{"formula": "SiH2N(C(CH3)(NCH3))(CH3) at the Ni/Si-terminated NiSi(111) surface", "xc": "rev-vdW-DF2", "shortest N–Si bond length between adsorbate and surface [angstrom]": 1.77, "shortest C–Si bond length between adsorbate and surface [angstrom]": 2.02, "shortest Si–Ni bond length between adsorbate and surface [angstrom]": 2.25, "shortest adsorbate-surface Si-Si bond length [angstrom]": 2.70, "maximum C-N bond length within the adsorbate [angstrom]": 1.58, "intramolecular C–C bond length of the adsorbed species [angstrom]": 1.52}
{"formula": "atomic N adsorbed on Si/Ti-terminated C54-TiSi2(131) (axes a < b < c)", "xc": "rev-vdW-DF2", "shortest N–Si bond length between adsorbate and surface [angstrom]": 1.73, "shortest N–Ti bond length between adsorbate and surface [angstrom]": 1.96}
{"formula": "atomic N adsorbed on Si-terminated MnP-type RhSi(011) (axes b < a < c)", "xc": "rev-vdW-DF2", "shortest N–Si bond length between adsorbate and surface [angstrom]": 1.79, "shortest N–Rh bond length between adsorbate and surface [angstrom]": 2.23}
{"formula": "N2 adsorbed on bare Si(100), with buckled dimers (p(2×2))", "case": "coverage 0.85 per nm², intact", "xc": "r2SCAN+rVV10", "shortest bond from adsorbate N to surface Si [angstrom]": 1.90, "largest change in N–N bond distance upon adsorption [angstrom]": 0.013}
{"formula": "HNEt2 adsorbed on bare CoSi2(111), ending in a Si-Co-Si trilayer", "case": "molecular adsorbate, areal density 0.91 nm⁻²", "xc": "r2SCAN+rVV10", "shortest bond from adsorbate N to surface Si [angstrom]": 1.97, "largest Δr(C–N) upon adsorption [angstrom]": 0.053, "largest Δr(C–H) upon adsorption [angstrom]": -0.015}
{"formula": "(CH3)3CN/TaSi2(10-12) (Si-terminated)", "xc": "rev-vdW-DF2", "shortest N–Si bond length between adsorbate and surface [angstrom]": 1.76, "shortest N–Ta bond length between adsorbate and surface [angstrom]": 2.23, "longest intra-adsorbate C-C bond length [angstrom]": 1.53, "C–N bond distance in the adsorbate [angstrom]": 1.53}
{"formula": "SiFN(CH3)2 on the Co/Si-terminated (100) surface of CoSi", "xc": "rev-vdW-DF2", "shortest N–Si bond length between adsorbate and surface [angstrom]": 1.97, "shortest Si–Co bond length between adsorbate and surface [angstrom]": 2.15, "shortest adsorbate-surface Si-Si bond length [angstrom]": 2.47, "C–N bond distance in the adsorbate [angstrom]": 1.48, "N–Si bond distance in the adsorbate [angstrom]": 1.89, "Si–F bond distance in the adsorbate [angstrom]": 1.62}
{"formula": "adsorbed CH3NH on the Si-terminated (011) facet of IrSi (axes chosen so that b < a < c)", "xc": "rev-vdW-DF2", "shortest N–Si bond length between adsorbate and surface [angstrom]": 1.72, "C–H bond distance in the adsorbate [angstrom]": 1.10, "C–N bond distance in the adsorbate [angstrom]": 1.45, "N–H bond distance in the adsorbate [angstrom]": 1.02}